Computed values

formula; theory; shortest distance to an Co atom at the transition state of the lowest-barrier hop [Å]; transition-state height above the clean surface's topmost atom, for the lowest-barrier hop [Å]; Bader charge at the saddle point of the lowest-barrier hop [e]; absolute value of the Hirshfeld-projected spin moment on the adatom, easiest-hop TS [Bohr magnetons]
isolated Mg adatom on Co(0001); RPBE; 2.54; 2.15; 1.02; 0.02